First-principles data

Task: estimate the r2SCAN+rVV10 result for the Mg (10-10)/ML phosphorene junction.
Answer: unrelaxed work of separation 0.766 J/m², spacing 2.47 Å, work function of the contact 3.76 eV and change of vacuum level on adding the sheet 0.683 eV

Task: estimate the r2SCAN+rVV10 result for the Pt3Sn (111)/ML HfS2 junction.
Answer: unrelaxed work of separation 0.674 J/m², spacing 2.70 Å, work function of the contact 5.19 eV and change of vacuum level on adding the sheet 0.0413 eV

Q: What does r2SCAN+rVV10 give for the Al (111)/ML PbI2 junction?
A: The unrelaxed work of separation is 0.242 J/m², the spacing is 3.65 Å, the work function of the contact is 4.17 eV and the change of vacuum level on adding the sheet is -0.0987 eV.

Task: estimate the r2SCAN+rVV10 result for the NiTe2/ML WS2 junction.
Answer: unrelaxed work of separation 0.299 J/m², spacing 3.49 Å, work function of the contact 4.66 eV and change of vacuum level on adding the sheet 0.0114 eV

Q: What does r2SCAN+rVV10 give for monolayer MoSSe (S side down) on W(110) (remark: the sheet didn't stay whole)?
A: The unrelaxed work of separation is 2.06 J/m², the spacing is 2.25 Å, the work function of the contact is 5.02 eV and the change of vacuum level on adding the sheet is -0.626 eV.

Q: What does r2SCAN+rVV10 give for the Pt (111)/ML GaS junction?
A: The unrelaxed work of separation is 0.783 J/m², the spacing is 2.40 Å, the work function of the contact is 5.88 eV and the change of vacuum level on adding the sheet is -1.25 eV.

Q: What does r2SCAN+rVV10 give for the Ru (11-20)/ML BiOBr junction?
A: The unrelaxed work of separation is 0.816 J/m², the spacing is 2.35 Å, the work function of the contact is 4.43 eV and the change of vacuum level on adding the sheet is -0.0784 eV.

Q: What does r2SCAN+rVV10 give for monolayer HfSe2 on IrO2(110)?
A: The unrelaxed work of separation is 0.407 J/m², the spacing is 2.25 Å, the work function of the contact is 6.02 eV and the change of vacuum level on adding the sheet is -0.412 eV.

Q: What does r2SCAN+rVV10 give for the Bi (0001)/ML antimonene junction?
A: The unrelaxed work of separation is 0.326 J/m², the spacing is 3.09 Å, the work function of the contact is 4.06 eV and the change of vacuum level on adding the sheet is -0.0724 eV.

Task: estimate the r2SCAN+rVV10 result for monolayer MoSi2N4 on Rh(100).
Answer: unrelaxed work of separation 0.597 J/m², spacing 2.75 Å, work function of the contact 5.20 eV and change of vacuum level on adding the sheet -1.27 eV

Task: estimate the r2SCAN+rVV10 result for the Cu (100)/ML TiS3 junction (remark: the sheet didn't stay whole).
Answer: unrelaxed work of separation 2.12 J/m², spacing 2.14 Å, work function of the contact 4.65 eV and change of vacuum level on adding the sheet 0.446 eV

Q: What does r2SCAN+rVV10 give for the As (0001)/ML GeSe junction?
A: The unrelaxed work of separation is 0.345 J/m², the spacing is 3.20 Å, the work function of the contact is 4.48 eV and the change of vacuum level on adding the sheet is 0.0240 eV.